{"compound": "Ga2SbAs", "space_group": "Pmn21", "system": "2 + 2 superlattice", "method": "DFT (PBEsol)", "mean distance from As to its 4 nearest neighbours [Å]": 2.477}